DFT results

| compound | symmetry | system | functional | remark | result |
|---|---|---|---|---|---|
| Cd2GeAs4 | Pnma | - | rMS-RPBEl | doubtful: it includes the strain energy of another functional's geometry | ΔHf -0.08 eV per atom |
| Sn3Si4 | C2/m, monoclinic | neutral Sn-on-Si antisite (SnSi) (site 4 of 4), supercell of 42 atoms, under silicon-rich conditions | PBEsol | - | formation enthalpy -0.75 eV |
| Ti2NbGe6 | C222, orthorhombic | (0 0 1) slab, film thickness 20.2 Å | HSE06 | - | calculated bandgap 0.00 eV |
| TiGa3O6 | R3, rhombohedral | - | PBEsol+DMFT | - | calculated bandgap 1.03 eV |
| NaLi2Rh3S6 | R-3, rhombohedral | - | PET-OMat-S (machine-learned potential) | - | Hill-averaged shear modulus GH 33.12 GPa; Hill-averaged Young's modulus 85.44 GPa; highest Gamma-point phonon wavenumber of the calculated cell 345.7 cm⁻¹; ΔE_mix vs. P-3m1 LiRhS2 and P-3m1 NaRhS2 16.50 meV/atom; Poisson's ratio νH in the Hill approximation 0.290; polycrystalline P-wave velocity 5.024 km/s |
| Ba2PtAl | R3m, rhombohedral | (11-20) slab, film thickness 4.4 Å | HSEsol | - | calculated bandgap 0.00 eV |
| CaNbIr2Al | F222 | - | PBEsol+DMFT | - | calculated bandgap 0.00 eV |
| ZrPtSSe3 | - | sheet | PBEsol | doubtful | valence band maximum below the vacuum level 5.38 eV |
| Ir2Rh3Pt2 | P-1, triclinic | - | r²SCAN | - | V/N 14.3 Å³/atom |
| D022 titanium trialuminide | - | Mo-for-Al substitution (MoAl) (site 2 of 2), 1 of 27 replaced | HSE06 | - | substitutional energy 1.35 eV |
| NbPt2 | I4/mmm, tetragonal | (1 1 0) slab, film thickness 4.8 Å | HISS | - | electron work function 4.82 eV |
| SrMg6Au4 | P-6m2, hexagonal | - | vdW-DF3-opt2 | - | density of states within about 0.4 eV of the Fermi energy 0.439 states/eV per atom |
| anticotunnite dilithium oxide | - | Au-for-Li substitution (AuLi) (4-fold site), 1 of 32 replaced | HSE06 | - | length of lattice vector a 5.110 Å; unit-cell parameter b 3.198 Å; c-axis length 6.001 Å; lattice volume change on a per-atom basis 8.315 % |
| ScZrP2 | P4/mmm, tetragonal | As-for-P substitution (AsP) (next to 2 Sc and 4 Zr), 1 of 16 replaced | HSE06 | - | density of states within about 0.4 eV of the Fermi energy 0.263 states/eV per atom |
| TaVSi | P-62m, hexagonal | - | HSE06 | - | ΔHf -0.76 eV per atom |
| YRh2GaSi | P4/nmm, tetragonal | (1 0 0) slab, film thickness 8.1 Å | HSE06 | - | electron work function 4.02 eV |
| Ga4Ge2SeS | I-4, tetragonal | - | PBEsol | - | polycrystalline P-wave velocity 4.658 km/s; polycrystalline shear wave velocity 2.595 km/s; θD from the mean sound velocity 302.4 K |
| GaCl | C2/m | sheet, 4 layers | LDA | - | hole effective mass (harmonic mean over directions) 0.091 m_0 |
| SrAcFeO4 | I4mm, tetragonal | - | r²SCAN | - | length of lattice vector a 3.887 Å; c-axis length 13.11 Å |
| MgYPdAg | F-43m, cubic | - | PBEsol | - | lowest zone-center optical phonon frequency (negative if imaginary) 72.20 cm⁻¹ |
| Th2NSbO | I-4m2 | - | r²SCAN | - | calculated bandgap 0.77 eV |
| CoSn4 | I41/acd, tetragonal | (1 1 0) slab, film thickness 8.7 Å | PBEsol | - | calculated bandgap 0.00 eV |
| Co2FeAl | Fm-3m, cubic | Ag-for-Co substitution (AgCo), Ag doping level: 6.25% | PBEsol | - | density of states within about 0.4 eV of the Fermi energy 0.524 states/eV per atom; electron spin polarization in an energy window around EF -20.96 %; cell spin magnetic moment 39.1 μ_B; maximum local spin moment 2.750 μ_B |
| YScCS | R3m, rhombohedral | (11-20) slab, film thickness 3.6 Å | r2SCAN+D3(BJ)-ATM | - | conduction band minimum below the vacuum level 1.89 eV |